Computed values

When a loss peak (mostly the O-H stretch of OH bonded to Hf; the lower in wavenumber of 2 such) in the infrared difference spectrum (after less before, reacting groups only, field normal to the surface, 20 cm-1 line width) of the step Hf-O-H* + SiH(NMe2)3 → Hf-O-SiH(NMe2)2* + HNMe2 (earlier: HfCl4 binds at O-H and loses Cl as HCl, then H2O replaces the grafted group's Cl with OH, releasing HCl (three times)) on Q³ α-cristobalite SiO2(101) surface (4.9 SiOH nm⁻²) (1.6 nm² per periodic cell) is calculated with r2SCAN+rVV10 (remark: such values missed their lab check in r2SCAN+rVV10; the product may have lower forms), the harmonic vibrational frequency is 3805 cm^-1.
When Al on Si's site next to Al on Si's site in Si2N2O (Cmc21) (charge 0, C1 symmetry, local vibrational mode: the highest of 2, mainly a stretch of N-Al, in a phonon gap) is calculated with HSE06 at r2SCAN's lattice (remark: its lab check passed, but had no case like this), the harmonic frequency is 776 cm^-1.
When a gain peak (mostly the umbrella of CH3 bonded to Si) in the infrared difference spectrum (after less before, reacting groups only, field normal to the surface, 20 cm-1 line width) of the step O-H* + O-SiMe2(NMe2)* → (O)2SiMe2* + HNMe2 (earlier: SiMe2(NMe2)2 binds at O-H and loses NMe2 as HNMe2) on (0001)-oriented α-Al2O3 with a hydroxylated surface (15.3 bridging OH sites/nm²) (1.4 nm² per periodic cell) is calculated with r2SCAN+rVV10 (remark: such values missed their lab check in r2SCAN+rVV10; the product may have lower forms), the harmonic vibrational frequency is 1267 cm^-1.
We ran PBEsol at r2SCAN's lattice on the complex formed by an Ag dopant on a Zn site and a S dopant on an O site in B4 OZn (charge 0, nearly C3v symmetry, local vibrational mode: the 2nd highest of 3, in a phonon gap) (remark: its lab check passed, but had no case like this) and found that its harmonic frequency is 339 cm^-1.
When the band of the symmetric Mo-C stretch of CH2 bonded to C and three Mo (mixed with the skeletal bend at CH2 bonded to C and three Mo; skeletal bend at Mo bonded to C and 10 Mo; one mode per cell) at the reacting site before the step Et* → CH2=CH2* + H* (earlier: Et is adsorbed alone) on bare Mo(110) surface (1.1 nm² per periodic cell) is calculated with r2SCAN+rVV10 (remark: such values missed their lab check in r2SCAN+rVV10), the harmonic vibrational frequency is 440 cm^-1 and the ω_harm (D in place of H) is 409 cm^-1.
We ran PBEsol at r2SCAN's lattice on the complex formed by a Cl dopant on a Te site and a P dopant on a Te site in zinc-blende TeZn (charge 0, Cs symmetry, local vibrational mode: the 3rd highest of 9, mainly a stretch of Zn-P) and found that its ω_harm (64-site cell, 1 k-point) is 313 cm^-1.
When the band of the free N-H stretch of hydrogen-bonded NH2 bonded to Hf and Si (one mode per cell) at the reacting site after the step N-H* + HfCl4 → N-HfCl3* + HCl on β-Si3N4(10-10) with 4.5 NH2 and 4.5 NH per nm² (1.3 nm² cell) is calculated with rev-vdW-DF2 (remark: such values missed their lab check in r2SCAN+rVV10; the product may have lower forms), the harmonic vibrational frequency is 3369 cm^-1.
We ran PBEsol at r2SCAN's lattice on C on O's site next to N on O's site in HfZrO4 (Pc) (polar orthorhombic phase, Hf and Zr in alternate (001) planes, charge -1, at a 4-fold site of O and a 3-fold site of O, C1 symmetry, local vibrational mode: the only one, mainly a stretch of N-C) (remark: its lab check passed, but had no case like this) and found that its harmonic frequency is 875 cm^-1.
We ran RPBE at r2SCAN's lattice on Cd on Ga's site next to Si on Ga's site in zinc-blende GaP (F-43m) (charge 0, Cs symmetry, local vibrational mode: the highest of 3, mainly a stretch of P-Si) and found that its ω_harm (64-site cell, 1 k-point) is 477 cm^-1.
When the band of the C-H stretch of CH3 bonded to N (the higher in wavenumber of 2 such; one mode per cell) at the reacting site after the step SiMe2(NMe2)2 → SiMe2(NMe2)* + NMe2* on m-HfO2(-111) surface without adsorbates (1.3 nm² per periodic cell) is calculated with r2SCAN+rVV10 (remark: such values missed their lab check in r2SCAN+rVV10; the product may have lower forms), the harmonic vibrational frequency is 3144 cm^-1, the fundamental frequency in the Morse oscillator model is 3003 cm^-1 and the ω_harm (D in place of H) is 2320 cm^-1.
When the band of the wag of AsH2 bonded to Ge (mixed with the bend of GeH bonded to Ge and two Si; rock of AsH2 bonded to Ge; one mode per cell) at the reacting site after the step AsH3(g) → AsH2* + H* (at two bonded surface atoms (bare Ge and bare Ge)) on otherwise H-covered Si(110) (1.3 nm² cell) is calculated with rev-vdW-DF2 (remark: the product may have lower forms), the harmonic vibrational frequency is 547 cm^-1.
When N on O's site next to N on O's site in cubic Y2O3 (Ia-3) (charge +3, C1 symmetry, local vibrational mode: the only one, mainly a stretch of N-N) is calculated with HSE06 at r2SCAN's lattice (remark: its lab check passed, but had no case like this), the harmonic frequency is 1992 cm^-1.
When Si on Ga's site next to interstitial N in wurtzite GaN (P63mc) (charge +1, Cs symmetry, local vibrational mode: the 3rd highest of 11, mainly a stretch of N-Si) is calculated with PBEsol at r2SCAN's lattice, the harmonic frequency is 811 cm^-1.
We ran rev-vdW-DF2 on the band of the antisymmetric C-H stretch of CH2 bonded to C and O (3 modes per cell) at the reacting site after the step O-H* + Si(OEt)4 → O-Si(OEt)3* + EtOH on InGaZnO4 (amorphous, surface OH: 6.9 nm⁻²) (1.2 nm² per periodic cell) (remark: such values missed their lab check in r2SCAN+rVV10; one small patch, and a learned potential made the glass; the product may have lower forms) and found that its intensity-weighted harmonic frequency ΣI_iω_i/ΣI_i is 2961 cm^-1.
We ran r2SCAN+rVV10 on the band of the W-F stretch of F bonded to Ru and W (2 modes per cell) at the reacting site after the step WF4* → WF3* + F* (earlier: WF6 dissociates at its bond to F, then the fragment gives F to the face) on bare Ru(0001) surface (1.0 nm² per periodic cell) (remark: such values missed their lab check in r2SCAN+rVV10; the product may have lower forms) and found that its intensity-weighted harmonic frequency ΣI_iω_i/ΣI_i is 513 cm^-1.
When the complex formed by a P dopant on a Ge site and a P dopant on a Si site in zinc-blende Si0.5Ge0.5 (F-43m) (an ordered alloy, charge +1, C3v symmetry, local vibrational mode: the only one, 2-fold degenerate) is calculated with r2SCAN meta-GGA, the harmonic frequency is 437 cm^-1 and the ω_harm (64-site cell, 1 k-point) is 440 cm^-1.
We ran rev-vdW-DF2 on the band of the rock of BH2 bonded to two Ge (mixed with the twist of BH2 bonded to two Ge; one mode per cell) at the reacting site after the step B2H6(g) → BH3* + BH3(g) (at the two atoms of one dimer (bare Ge and bare Ge)) on (2×1) Ge(001) with H termination everywhere else (2.6 nm² per periodic cell) (remark: the product may have lower forms) and found that its harmonic vibrational frequency is 585 cm^-1.
When the complex formed by a substitutional B impurity and a C self-interstitial in cubic C (Fd-3m) (charge 0, C1 but nearly Cs symmetry, local vibrational mode: the highest of 2, mainly a stretch of C-C) is calculated with RPBE at r2SCAN's lattice, the harmonic frequency is 2051 cm^-1.
When a Li dopant on a Ga site in ZB AsGa (charge -2, Td symmetry, local vibrational mode: the only one, 3-fold degenerate) is calculated with RPBE at r2SCAN's lattice, the ω_harm (64-site cell, 1 k-point) is 472 cm^-1.
We ran r2SCAN meta-GGA on the complex formed by a N dopant on an O site and the H interstitial in α-quartz GeO2 (charge +1, C1 symmetry, local vibrational mode: the highest of 3, mainly a stretch of N-H) and found that its harmonic frequency is 3250 cm^-1, its ω_harm (defect H → D) is 2377 cm^-1 and its ν̃_harm (¹⁴N → ¹⁵N at the defect's N) is 3243 cm^-1.
When B on Si's site next to Ti on Hf's site in HfSiO4 (I41/amd) (charge -1, C2v symmetry, local vibrational mode: the 3rd highest of 4, in a phonon gap) is calculated with r2SCAN meta-GGA (remark: its lab check passed, but had no case like this), the harmonic frequency is 783 cm^-1 and the harmonic vibrational frequency with the defect's ¹¹B replaced by ¹⁰B is 807 cm^-1.
When the band of the symmetric C-H stretch of CH3 bonded to N (5 modes per cell) at the reacting site after the step Hf(NMe2)4 → Hf(NMe2)3* + NMe2* on bare Ir(111) surface (1.0 nm² per periodic cell) is calculated with rev-vdW-DF2 (remark: such values missed their lab check in r2SCAN+rVV10; the product may have lower forms), the intensity-weighted harmonic frequency ΣI_iω_i/ΣI_i is 2840 cm^-1.
When the complex formed by a B vacancy and the H interstitial in c-AsB (charge -2, nearly C3v symmetry, local vibrational mode: the only one, mainly a stretch of As-H) is calculated with PBEsol at r2SCAN's lattice (remark: the structure may be metastable in r2SCAN; may depend on the cell's size and k-points), the harmonic frequency is 1823 cm^-1.
We ran HSE06 at r2SCAN's lattice on the complex formed by C on the Si site and a Mg dopant on a Si site in 4H-CSi (P63mc) (4H polytype, charge +1, Cs symmetry, local vibrational mode: the highest of 4, mainly a stretch of C-C) (remark: the ground state's spin is unsure) and found that its harmonic frequency is 1264 cm^-1.
When the band of the bend of NH bonded to C and two W (mixed with the bend of CH bonded to two C and W; the higher in wavenumber of 2 such; 2 modes per cell) at the reacting site after the step aniline → NHPh* + H* (aniline dissociates at a bond to H) on bare W(110) surface (1.1 nm² per periodic cell) is calculated with r2SCAN+rVV10 (remark: such values missed their lab check in r2SCAN+rVV10; the product may have lower forms), the intensity-weighted harmonic frequency ΣI_iω_i/ΣI_i is 1211 cm^-1 and the ω_harm (D in place of H) is 957 cm^-1.
When the band of the bend of OH bonded to three La (mixed with the bend of OH bonded to two La; the 2nd highest in wavenumber of 4 such; one mode per cell) at the reacting site before the step O-H* + HfCl4 → O-HfCl3* + HCl on (0001)-oriented hexagonal La2O3 with a hydroxylated surface (OH coverage: 10.0 nm⁻²) (1.2 nm² per periodic cell) is calculated with DFT (PBEsol) (remark: such values missed their lab check in r2SCAN+rVV10; one of several forms of this termination), the harmonic vibrational frequency is 847 cm^-1.
We ran r2SCAN meta-GGA on B on Al's site next to Sc on Al's site in wurtzite AlN (P63mc) (charge +1, Cs symmetry, local vibrational mode: the 2nd highest of 2) and found that its harmonic frequency is 959 cm^-1 and its harmonic vibrational frequency with the defect's ¹¹B replaced by ¹⁰B is 987 cm^-1.
We ran r2SCAN+rVV10 on the band of the antisymmetric deformation of CH3 bonded to Al and Rh (the lower in wavenumber of 2 such; one mode per cell) at the reacting site before the step Cl* + AlMe2* → AlMe2Cl (earlier: AlMe2Cl monomer dissociates at its bond to Cl) on bare Rh(111) (1.0 nm² cell) (remark: such values missed their lab check in r2SCAN+rVV10) and found that its harmonic vibrational frequency is 1402 cm^-1 and its ω_harm (D in place of H) is 1022 cm^-1.